DFT results

According to rev-vdW-DF2//r2SCAN+rVV10, the reaction N-H* + CoCp2 → N-Co(C5H5)* + CpH (first ligand exchange) on (0001) surface of β-Si₃N₄ covered by 6.0 NH₂ and 6.0 NH per nm² (periodic surface cell, 1.50 nm²) (remark: not checked against measurements) has an energy of adsorption before reaction, with negative values for bound states of -0.46 eV and a reaction energy from separated reactants to adsorbed products, before desorption of 1.18 eV.